Simulation summary

Formula & Symmetry & Case & Functional & Remark & Result & experimental value \\
\hline
hexagonal InGaSSe & P-6m2 & substitutional Sb on the Se site, 1 in 8 & hybrid DFT (HSE06) & doubtful: the moment doesn't fit the electron count, so bands are partly filled on this k-mesh & computed widest band gap in the vicinity of the Fermi level 0.611 eV; computed electronic gap between occupied and empty levels 0.000 eV; total spin moment per cell 0.500 Bohr magnetons; maximum spin magnetic moment on a single atom 0.123 Bohr magnetons & - \\
Bi2O2S & I4/mmm & (101) surface, 3.6 Å film & DFT (PBEsol) & - & ⟨dNN⟩ 2.264 Å; vertical distance between the film's topmost and bottommost nuclei 1.994 Å; shortest nearest-neighbor distance 2.121 Å & - \\
alpha-CsCl & Pm-3m & (110) surface, 14.4 Å film & HSE06@PBE & - & ionization potential (IP) 6.44 eV & CsCl (Pm-3m): ionisation energy = 7.71 eV (photoelectric threshold) \\
monoclinic HfO₂ & P2₁/c & (001) surface, 7.9 Å film & PET-OMat-S+D3(BJ) (machine-learned potential) & doubtful: the cells may differ in a second way, such as a distortion that only some of them made, so their differences needn't come from the stated change & E_surf 1.68 J m-2 & - \\